First-principles data

ordered Sc0.5Al0.5N [P3m1, trigonal] by PBEsol => density 3.382 g/cm³, mean distance to the nearest neighbour 1.948 Å, lattice constant a 3.312 Å, lattice constant c 15.50 Å, mean distance from the Sc site to its 4 nearest neighbours 2.050 Å
AuBS2 [P3m1] by r²SCAN => density 6.961 g/cm³, mean distance to the nearest neighbour 1.976 Å, lattice constant a 3.370 Å, lattice constant c 6.596 Å, mean distance from the S site to its first shell of neighbours 2.026 Å
ordered Sc0.25Al0.75N [P-43m, cubic] by LDA => density 3.384 g/cm³, mean distance to the nearest neighbour 1.921 Å, lattice constant a 4.469 Å, mean distance from the Sc site to its 4 nearest neighbours 2.034 Å
Fe2Co3Pt7Mn2 [P4mm, tetragonal] by PBEsol => density 15.58 g/cm³, mean distance to the nearest neighbour 2.639 Å, lattice constant a 2.704 Å, lattice constant c 25.73 Å, mean distance from the Mn site to its 12 nearest neighbours 2.699 Å
GaInAsSb [P3m1, trigonal] by PBEsol => density 5.571 g/cm³, mean distance to the nearest neighbour 2.553 Å, lattice constant a 4.302 Å, lattice constant c 7.091 Å, mean distance from the In site to its 4 nearest neighbours 2.686 Å
IrCo7Si4 [Pmm2, orthorhombic] by PBEsol => density 9.134 g/cm³, mean distance to the nearest neighbour 2.302 Å, lattice constant a 3.649 Å, lattice constant b 4.774 Å, lattice constant c 7.483 Å, mean distance from the Ir site to its 11 nearest neighbours 2.555 Å
spinel TiS2 by PBEsol => density 3.347 g/cm³, mean distance to the nearest neighbour 2.407 Å, lattice constant a 9.615 Å, mean distance from the Ti site to its 6 nearest neighbours 2.407 Å; vs measured: TiS2 (P-3m1): density 3.22 g/cm³ (293 K)
D022 Pd3Ta [I4/mmm, tetragonal] by PBEsol => density 13.91 g/cm³, mean distance to the nearest neighbour 2.739 Å, lattice constant a 3.874 Å, lattice constant c 7.960 Å, mean distance from the Ta site to its 12 nearest neighbours 2.764 Å; vs measured: a = 3.88, c = 7.978 Å (D022)
NaMgNdHg [F-43m, cubic], under uniaxial strain of +1% in the [001] direction by PBEsol (remark: not the ground state) => density 6.229 g/cm³, mean distance to the nearest neighbour 3.238 Å, shortest distance from Nd to its first shell of neighbours 3.238 Å, longest distance from Nd to its first shell of neighbours 3.238 Å, mean transverse strain -0.427 %
hexagonal close-packed Al, hexagonal close-packed starting structure by PBE => density 2.689 g/cm³, mean distance to the nearest neighbour 2.859 Å, lattice constant a 2.859 Å, lattice constant c 4.707 Å, shortest distance from Al to another atom 2.859 Å; vs measured: Al (phase not stated): density 2.7 g/cm³ (293 K, cubic)
Li3TaNb2O9 [Cm, monoclinic] by PBEsol => density 4.796 g/cm³, mean distance to the nearest neighbour 1.905 Å, lattice constant a 5.655 Å, lattice constant b 5.508 Å, lattice constant c 11.82 Å, β of the conventional cell 92.01 °
Ag2Ga3 [P-3m1, trigonal] by PBE => density 7.191 g/cm³, mean distance to the nearest neighbour 2.704 Å, lattice constant a 4.469 Å, lattice constant c 5.673 Å, mean distance from the Ag site to its 11 nearest neighbours 2.897 Å
LaScSb2O6 [R3m, rhombohedral] by PBE => density 4.718 g/cm³, mean distance to the nearest neighbour 2.048 Å, lattice constant a 6.216 Å, lattice constant c 16.51 Å, mean distance from the Sb site to its first shell of neighbours 2.449 Å
Mg3B2S6 [Pnnm, orthorhombic] by PBE => density 2.332 g/cm³, mean distance to the nearest neighbour 2.035 Å, lattice constant a 5.648 Å, lattice constant b 6.821 Å, lattice constant c 10.60 Å, mean distance from the S site to its first shell of neighbours 1.835 Å
Ti3Co5 [Im-3m] by PBEsol => density 7.694 g/cm³, mean distance to the nearest neighbour 2.486 Å, lattice constant a 5.741 Å, mean distance from the Co site to its 8 nearest neighbours 2.486 Å
KPd2As2 [P4/mmm, tetragonal] by PBE => density 6.342 g/cm³, mean distance to the nearest neighbour 2.740 Å, lattice constant a 4.362 Å, lattice constant c 5.529 Å, mean distance from the K site to its 16 nearest neighbours 3.452 Å
GaAlTe3 [C2/m, monoclinic] by r²SCAN => density 5.465 g/cm³, mean distance to the nearest neighbour 2.663 Å, lattice constant a 17.76 Å, lattice constant b 4.164 Å, lattice constant c 8.084 Å, β of the conventional cell 102.9 °
TiBiLa2O6 [R3, rhombohedral] by PBEsol => density 6.672 g/cm³, mean distance to the nearest neighbour 2.105 Å, lattice constant a 5.934 Å, lattice constant c 15.44 Å, mean distance from the La site to its 6 nearest neighbours 2.421 Å
ordered Ge0.5Sn0.5O2 [P63mc, hexagonal] by r²SCAN => density 2.891 g/cm³, mean distance to the nearest neighbour 1.751 Å, lattice constant a 5.922 Å, lattice constant c 9.657 Å, mean distance from the Sn site to its 4 nearest neighbours 1.905 Å
Pd [I4/mmm, tetragonal] by PBEsol => density 12.06 g/cm³, mean distance to the nearest neighbour 2.680 Å, lattice constant a 3.221 Å, lattice constant c 2.824 Å, mean distance from the Pd site to its 10 nearest neighbours 2.709 Å; vs measured: Pd (Fm-3m): density 12.02 g/cm³ (wrought metal)
CdCu3O4 [P3m1] by PBEsol => density 6.242 g/cm³, mean distance to the nearest neighbour 1.956 Å, lattice constant a 3.204 Å, lattice constant c 10.98 Å, mean distance from the Cu site to its 4 nearest neighbours 1.948 Å
Ti2Sn3O10 [P42/mnm, tetragonal] by PBE => density 5.735 g/cm³, mean distance to the nearest neighbour 2.004 Å, lattice constant a 4.758 Å, lattice constant c 15.65 Å
Pb2SbCl [P3m1, trigonal] by PBE => density 6.288 g/cm³, mean distance to the nearest neighbour 3.067 Å, lattice constant a 4.576 Å, lattice constant c 8.325 Å, mean distance from the Cl site to its 4 nearest neighbours 3.127 Å
PtAuSi2 [P21/m] by PBE => density 10.86 g/cm³, mean distance to the nearest neighbour 2.405 Å, lattice constant a 5.808 Å, lattice constant b 3.669 Å, lattice constant c 6.436 Å, β of the conventional cell 91.19 °
In2SeS [P3m1], P3m1 order with 33% unlike pairs by PBE+D3(BJ) => density 5.064 g/cm³, mean distance to the nearest neighbour 2.597 Å, lattice constant a 3.957 Å, lattice constant c 32.96 Å
ordered Cd0.5Hg0.5Te [P-6m2, hexagonal], at 2 gigapascals by PBE => density 7.047 g/cm³, change in volume -6.842 %
Nb3W3PtAl [R3] by r²SCAN => density 13.32 g/cm³, mean distance to the nearest neighbour 2.597 Å, lattice constant a 7.209 Å, lattice constant c 8.741 Å, mean distance from the W site to its 14 nearest neighbours 2.948 Å
Li4WO4 [I4/mmm, tetragonal] by LDA => density 5.002 g/cm³, mean distance to the nearest neighbour 1.902 Å, lattice constant a 6.765 Å, lattice constant c 3.999 Å, mean distance from the Li site to its 6 nearest neighbours 2.162 Å
VReS2Te2 [P-6m2] by rev-vdW-DF2 => density 7.224 g/cm³, mean distance to the nearest neighbour 2.546 Å, lattice constant a 3.392 Å, lattice constant c 12.84 Å, mean distance from the V site to its 6 nearest neighbours 2.668 Å
Co2P [Fm-3m, cubic] by PBE => density 7.221 g/cm³, mean distance to the nearest neighbour 2.232 Å, lattice constant a 5.154 Å, mean distance from the Co site to its 4 nearest neighbours 2.232 Å; vs measured: Co2P (Pnma): density 7.55 g/cm³ (X-ray)
YAlB2N4 [P3m1] by PBE+D3(BJ) => density 4.223 g/cm³, mean distance to the nearest neighbour 1.790 Å, lattice constant a 2.712 Å, lattice constant c 11.95 Å, mean distance from the Y site to its 3 nearest neighbours 2.204 Å
Sc2CaS4 [Fd-3m, cubic] by PBE => density 2.541 g/cm³, mean distance to the nearest neighbour 2.622 Å, lattice constant a 11.05 Å, mean distance from the Sc site to its 6 nearest neighbours 2.614 Å